First-principles data

hydroxylated α-Al2O3(0001), with 15.3 bridging OH per nm², F atom (in HF, which has no bond to the surface; bonded to H; accepting 2 H bonds from O, donating an H bond to O) of reacted F2 (split into F (on O) and HF (with H from the slab, with no bond to the surface)), coverage 0.73 per nm²; PBEsol ΔSCF on r2SCAN+rVV10 geometries (remark: its lab check passed, but had no case like this; other products may be lower); core-level F 1s binding energy (from the vacuum level of the adsorbate-free surface, calibrated to one measured line) 689.71 eV
fluorinated (001)-oriented m-HfO2 slab with 7.6 bridge-bonded F atoms per nm², surface F atom (bonded to 2 Hf; level with the surface's top heavy atom; one of 4 alike); r2SCAN ΔSCF on r2SCAN+rVV10 geometries (remark: its lab check passed, but had no case like this; one of several forms of this termination; the surface is metastable, as it has a lower form); core-level F 1s binding energy (from the vacuum level, calibrated to one measured line) 690.91 eV
(2×2)-O/Ru(0001) (0.25 ML, hcp hollow), F atom (bonded to Ru of the surface; one of 3 alike) of reacted ClF3 (split into Cl (on Ru) and 3 × F (on Ru)), surface concentration Γ = 0.99 nm⁻²; PBEsol ΔSCF on r2SCAN+rVV10 geometries (remark: its lab check passed, but had no case like this; other products may be lower); core-level F 1s binding energy (from the Fermi level, calibrated to one measured line) 682.18 eV
amorphous SiO2 with 4.1 Si-CH3 per nm², F atom (in BF2; bonded to B; one of 2 alike) of reacted BF3 (split into CH3BF2 (with CH3 from the slab, with no bond to the surface) and F (on Si)), coverage 0.69 per nm²; PBEsol ΔSCF on r2SCAN+rVV10 geometries (remark: its lab check passed, but had no case like this; one small patch, and a learned potential made the glass; other products may be lower); core-level F 1s binding energy (from the vacuum level of the adsorbate-free surface, calibrated to one measured line) 691.81 eV
(2×1)-reconstructed Si(100) surface with one Si–OH and one Si–H per dimer, all Si–OH on the same side of the row, F atom (in F4S, which has no bond to the surface; bonded to S; accepting an H bond from O; one of 2 alike) of reacted SF6 (split into F4S (with no bond to the surface) and 2 × F (on Si)), surface concentration Γ = 0.85 nm⁻²; HSE06 ΔSCF on r2SCAN+rVV10 geometries (remark: its lab check passed, but had no case like this; other products may be lower); core-level F 1s binding energy (from the vacuum level of the adsorbate-free surface, calibrated to one measured line) 689.82 eV